DFT results

r²SCAN gives a (112̄0) slab of SrAuAg₂ (space group No. 160) (7.0 Å film) a mean distance to the closest neighbouring atom of 2.875 angstrom, a distance between the top and bottom atomic planes of the slab of 4.768 angstrom and a shortest nearest-neighbor distance of 2.764 angstrom.
r²SCAN gives the (110) surface of Rh2ZnGe (space group Fm-3m) (4.2 Å film) a mean distance to the closest neighbouring atom of 2.543 angstrom, a distance between the top and bottom atomic planes of the slab of 2.505 angstrom and a shortest nearest-neighbor distance of 2.514 angstrom.
GGA-PBEsol gives a (001) slab of B1 AgF (4.9 Å film) a mean distance to the closest neighbouring atom of 2.450 angstrom, a distance between the top and bottom atomic planes of the slab of 2.721 angstrom and a shortest nearest-neighbor distance of 2.450 angstrom.
r²SCAN predicts that a (010) slab of Ca₆AuZn₅ (space group No. 65) (15.3 Å film) has a mean distance to the closest neighbouring atom of 3.069 angstrom, a distance between the top and bottom atomic planes of the slab of 13.02 angstrom and a shortest nearest-neighbor distance of 3.040 angstrom.